Within rev-vdW-DF2, CCN adsorbed on Pt(111) is found to have a nearest surface Pt distance from adsorbate C of 2.01 Å, a r(C–C) within the adsorbate of 1.40 Å and an internal C-N bond length of the adsorbate of 1.17 Å.